With HSE06, we obtain for SrZrV2O8 (No. 164) a volume of 16 Å³/atom.